{"compound": "the gas-phase ion-pair formation e⁻ + BHFCl → BHF⁺ + Cl⁻ + e⁻", "method": "r²SCAN-D4//ωB97X-D3(BJ)", "remark": "not checked against measurements", "thermochemical threshold Eth(0 K) [eV]": 9.81}
{"compound": "2H-MoS2", "system": "manganese substitutional on molybdenum (MnMo)", "method": "r²SCAN+rVV10", "Bader charge on Mn for defect charge state q = 0 [e]": 1.07, "Bader charge on Mn for defect charge state q = -1 [e]": 1.10, "Bader charge on Mn for defect charge state q = -2 [e]": 1.14}